First-principles data

- SnSi₄CGe₄ (R3m), at 2 GPa: GFN1-xTB (tight binding) V/N 20.6 Å³ per atom
- ZrHfC2 (R-3m): DFT-r2SCAN V/N 12.8 Å³ per atom
- InSbSe₃ (R3m), -1.5% biaxial strain in the (0001) plane: rVV10 V/N 27.0 Å³ per atom
- CSi₇ (Amm2), +1.2% biaxial strain in the (100) plane: MEAM (force field) V/N 18.0 Å³ per atom